Calculations on a Ga vacancy near the interface of Si3N4 on the polar faces of Al0.25Ga0.75N (3.2 Å into the Al0.25Ga0.75N from interface 1, the metal face, (0001), of Al0.25Ga0.75N against Si3N4, at a site bonded to 4 N) with HISS (remark: one site in one model; the defect moves or rebonds away from this site; includes a wider rearrangement of the stack; a broken-symmetry spin state; the same calculation in HSE06 missed its lab check) yield an effective correlation energy U (charge +2) of -1.04 eV and an effective correlation energy U (charge +1) of 0.92 eV. Calculations on Rh dopant on the Si lattice site at the Shockley partial with 90° between its line and Burgers vector in cubic silicon (Fd-3m, cubic) (Burgers vector 1/6⟨112⟩, line along ⟨110⟩, glide plane (111), core structure: glide set, with the single-period reconstruction, one defect per 15.4 Å of line) with r2SCAN (remark: this method missed its lab check) yield a binding energy to the dislocation (positive if they attract, Fermi level at mid-gap, charge -1 at the core and +1 in the bulk) of 1.28 eV, a binding energy to the dislocation (positive if they attract, charge +1) of 0.75 eV, a binding energy to the dislocation (positive if they attract, charge 0) of 1.13 eV and a binding energy to the dislocation (positive if they attract, charge -1) of 1.66 eV. With HSE06, we obtain for a defect pair of an oxygen self-interstitial and zirconium incorporated on the lanthanum sublattice (O_i–Zr_La) in A-type lanthanum oxide (energetically preferred configuration in each charge state) (remark: not checked against measurements) a relaxation volume (charge +1, Fermi level at the valence band top) of 3.7 Å³, a relaxation volume (charge +1, Fermi level at the conduction band bottom) of 4.6 Å³, a slope of the formation energy with tensile biaxial strain in the (001) plane (charge +1, Fermi level at the valence band top) of 50 meV/%, a slope of the formation energy with tensile strain under uniaxial stress along [100] (charge +1, Fermi level at the valence band top, minimum over orientations) of -35 meV/% and a slope of the formation energy with tensile strain under uniaxial stress along [100] (charge +1, Fermi level at the valence band top, maximum over orientations) of 69 meV/%. With r²SCAN+rVV10 on rev-vdW-DF2 geometries, we obtain for an ordered monolayer of the thiol C7H8S (R-SH → RS* + H*, R = benzyl, H* on a surface anion) on bare rutile TiO2(110) (remark: this kind of calculation missed its lab check; sensitive to the slab's thickness; at one density or more, not every molecule is bonded to the surface; at one density or more, protons moved, so the layer isn't quite the equation's product) a packing density with the lowest energy per molecule (out of 2.61, 3.49 and 5.23) of 3.49 molecules/nm². Calculations on B on Al's site next to Hf on Al's site in wurtzite AlN (P63mc) (charge 0, spin 1/2, about C1 symmetry, nucleus: Hf with 5 N at 2.06 to 2.82 Å, part of the defect and with the most spin) with PBEsol on HSE06 geometries (remark: hardly checked against measurements for such a metal; the orbital term is left out, and may be large; the isotropic part lacks core polarization) yield an isotropic ¹⁷⁷Hf hyperfine coupling a of 65.6 MHz and an axial ¹⁷⁷Hf hyperfine coupling b (A∥ = a + 2b) of 10.8 MHz. Calculations on the etch step CH2F2(g) → CH2F (on 1 Sb) + F (on 1 Ga) (CH2F2 breaking its C-F bond) on pristine GaSb(110) (A_cell = 1.58 nm²) with r²SCAN+rVV10 (remark: not checked against measurements) yield an adsorption energy before reaction (negative if bound) of -0.33 eV and a reaction energy (from the separated reactants to the product) of -0.76 eV. With ωB97M-V/C-PCM//B3LYP-D4, we obtain for the aqueous oxidation of the Si-Si bond of SiH(SiH3)(OH)-SiH3 (a cluster model of silicon) by H2O2 with HCl (3 further explicit waters, etchant at 1 mol/L, its parts already together, multistep oxidation) (remark: this method missed its lab check) a Gibbs energy of the reactant complex relative to the separated reactants (25 °C) of 13.3 kJ/mol, a Gibbs energy of the first transition state relative to the separated reactants (Si-O forms and 2 H transfers, 25 °C) of 40.4 kJ/mol, a Gibbs energy of the intermediate relative to the separated reactants (adduct, 25 °C) of 33.4 kJ/mol, a Gibbs energy of the second transition state relative to the separated reactants (2 Si-O bonds form, Si-Si breaks, O-O breaks and H transfer, 25 °C) of 96.0 kJ/mol and a Gibbs energy of the product complex relative to the separated reactants (25 °C) of -525.5 kJ/mol. With r²SCAN with HSE06 band edges, we obtain for interstitial C in Al8SbAs7 (F-43m) (an ordered alloy) (remark: a lower state may be missing; a charge may not be stable) a transition level above valence band (0/-1) of 1.48 eV and a transition level below conduction band (0/-1) of 0.18 eV.